First-principles data

- CH3C(CH2)NCH adsorbate on CoSi2(111), Si-terminated: rev-vdW-DF2 q_Bader(ads) -1.12 e, work function change upon adsorption at one adsorbate per 1.12 nm² -0.64 eV, highest harmonic wavenumber of the adsorbate 3052 cm-1
- GeH4 precursor or reactant on a dried a-SiO2 film surface with strained, exposed Si and 1.4 free OH/nm², associative (non-dissociative) adsorption at 0.69 nm⁻²: r²SCAN+rVV10 (remark: one small patch, and a learned potential made the glass; the surface is metastable, as it has a lower form) total Bader charge summed over the adsorbate atoms, net of nuclear charge 0.03 e, ΔE_vac on adsorption -0.05 eV